Calculated properties

HSE06 ΔSCF on r2SCAN+rVV10 geometries predicts that a surface Ge atom (bonded to 3 Ge, and to Hf of the adsorbate; 0.5 Å below the adsorbate-free surface's top heavy atom) beside intact adsorbed HfI4 on bare Ge(100) in the p(2×2) buckled-dimer reconstruction (coverage 0.78 per nm²) (remark: its lab check passed, but had no case like this; a 3p hole stands in for the 3d one) has a BE(Ge 3d5/2) relative to E$_{vac}$ of the surface prior to adsorption (single-line experimental calibration) of 33.62 eV and a Ge 3d5/2 CLS relative to the substrate component of -0.20 eV.